{"compound": "AlN", "system": "complex formed by N-site S and Al-site Li, charge +1, spin 1, about Cs symmetry, nucleus: Al with 4 N at 1.88 to 1.90 Å, 4.62 Å from the atom with the most spin, mean of 2 alike", "method": "PBEsol on HSE06 geometries", "aluminum-27 nuclear quadrupole coupling eQV_zz/h [MHz]": -1.88, "Voronoi atomic spin population ρ [electrons]": 0.003}
{"compound": "α-Al2O3", "system": "complex formed by Al-site Ge and O-site F, charge -1, spin 1/2, about C1 symmetry, nucleus: Al with 6 O at 1.87 to 2.03 Å, 3.03 Å from the atom with the most spin", "method": "DFT-HSE06", "remark": "this charge is never the stable one", "aluminum-27 nuclear quadrupole coupling eQV_zz/h [MHz]": 3.26, "η": 0.18, "Voronoi atomic spin population ρ [electrons]": 0.045, "site-projected net spin of s character (PAW sphere) [electrons]": 0.002, "spin-up minus spin-down p occupation in the atom's PAW sphere [electrons]": 0.004, "integrated d spin density inside the atomic PAW sphere [electrons]": 0.004}